1. In2MgF8 (C2/m): r2SCAN square root of the per-axis mean-square displacement (MSD) of Mg at 298 K 0.083 angstrom, square root of the per-axis mean-square displacement (MSD) of In at 298 K 0.080 angstrom, square root of the per-axis mean-square displacement (MSD) of F at 298 K 0.111 angstrom
2. Co2VScSb2 (Pmn2_1): r2SCAN square root of the per-axis mean-square displacement (MSD) of Sc at 298 K 0.069 angstrom, square root of the per-axis mean-square displacement (MSD) of V at 298 K 0.067 angstrom, square root of the per-axis mean-square displacement (MSD) of Co at 298 K 0.066 angstrom, square root of the per-axis mean-square displacement (MSD) of Sb at 298 K 0.064 angstrom